Simulation summary

At the PBEsol+D3(BJ)-ATM level, GaAlBP3 (space group Imm2) shows a direction-averaged hole mass mh (harmonic mean) of 0.281 mₑ, a Voigt–Reuss–Hill shear modulus of 63.32 GPa, a Hill-averaged Young's modulus of 159.1 GPa, a VRH Poisson's ratio of 0.256 and a theoretical Vickers hardness (Hv, empirical model) of 9.561 GPa.
According to PBEsol+U, Cd2HgZnSTe3 (space group Amm2) has an average volume per atom of 30.0 Å3/atom.
At the GAM level, TaZrC (space group P31m) (in the unit cell of TaNbC) shows an average DOS within approximately ±0.2 eV of the Fermi level of 0.597 states/eV per atom.
At the MS1 level, thortveitite (Sc2Si2O7) (+2.4% biaxial strain parallel to (001), zero out-of-plane strain) shows a strain-induced change in total energy of 14.13 meV/atom and an avg. in-plane stress (+ = tension) of 8.328 GPa.
At the CAM-B3LYP level, LiFe2IO6 (space group R3) shows a calculated min. direct gap of 6.220 eV and a maximum spin magnetic moment on a single atom of 4.082 μB.
At the r²SCAN level, Ti2Rh2SbAs (space group P-4m2) shows an average volume per atom of 17.9 Å3/atom.
At the PET-OMAD-S (machine-learned potential) level, YGa2 (space group P63/mmc) (in the unit cell of CaGa2) shows an ω_max(Γ) of the simulation cell of 212.9 1/cm.
According to PBEsol, Hg2SnSiAs4 (space group I-4) (biaxial ε∥ = +2%, (001) plane) (remark: without LO-TO splitting) has a highest phonon wavenumber at q = 0 (without LO–TO splitting) of 352 1/cm.
At the r2SCAN+D3(BJ)-ATM level, CaAgAuIn (space group F-43m) shows a calculated VBM–CBM gap of 0.00 eV.
At the PBEsol level, NaNiTiS4 (space group Cm) (under 2.5 GPa) shows a softest optical mode frequency at q = 0 (negative if unstable) of 87.00 1/cm.
At the PBEsol level, Sr2RuH6 (space group Fm-3m) (+3% biaxial strain parallel to (001), zero out-of-plane strain) (remark: without LO-TO splitting) shows a highest phonon wavenumber at q = 0 (without LO–TO splitting) of 1760 1/cm.
At the r²SCAN level, Cd2HgZnSe3S (space group Pmm2) (biaxial ε∥ = -2.4%, (001) plane) (remark: without LO-TO splitting) shows a highest phonon wavenumber at q = 0 (without LO–TO splitting) of 273 1/cm.
According to PBEsol, Sr5MgS6 (space group C2/m) (under uniaxial strain of +2.4% in the [010] direction) has a strain-induced change in total energy of 3.374 meV/atom and a uniaxial stress (+ tensile, − compressive) of 1.789 GPa.
According to SCAN, SrFe2C2 (space group I4/mmm) has an average DOS within approximately ±0.2 eV of the Fermi level of 0.545 states/eV per atom.
According to HSE06, CsCdBi (space group P4/nmm) (shear strain of +5.4% between the [100] and [001] directions) has a calculated VBM–CBM gap of 0.00 eV.
At the PBEsol level, V3W5 (space group P4/mmm) (in the unit cell of Ta3W5) shows a calculated VBM–CBM gap of 0.00 eV.
According to SCAN, HfRuCoAl (space group F-43m) has an average volume per atom of 14.0 Å3/atom.
At the MACE-MPA-0 (machine-learned potential) level, Co4Al3Ge (space group P4/mmm) (biaxial ε∥ = -2%, (001) plane) shows a softest optical mode frequency at q = 0 (negative if unstable) of 112.7 1/cm.
According to rigid-ion Morse (force field), CuAlGe2O6 (space group R3) (under 8 GPa) has an average volume per atom of 8.6 Å3/atom.
At the optB88-vdW level, In3Ga3Sb2P4 (space group Cm) (remark: doubtful: it includes the strain energy of another functional's geometry) shows an E_mix (ref. InGaP2 and InGaSb2, both Cm) of 43.24 meV/atom.
At the PBEsol level, L12 VPd3 (under uniaxial strain of +1.5% in the [111] direction) (remark: not the ground state; doubtful) shows a net magnetic moment μ of 0.30 μB/atom.
At the vdW-DF3-opt2 level, HgSe (space group P42/mnm) shows a ΔEf of -0.09 eV per atom. When HgSe (cubic, F-43m) is measured, the formation enthalpy is -59 kJ/mol, or -0.306 eV/atom.
At the PBEsol level, Sr4SnS5 (space group R-3m) shows a c13 of 39.34 GPa, a c33 of 87.40 GPa, a c44 of 44.12 GPa, a VRH Poisson's ratio of 0.248, a longitudinal sound speed in the polycrystalline material of 4.976 km/s and a polycrystalline transverse sound velocity of 2.879 km/s.
According to PBEsol, Al4P2AsSb (space group R3m) has a ΘD (elastic) of 397.1 K.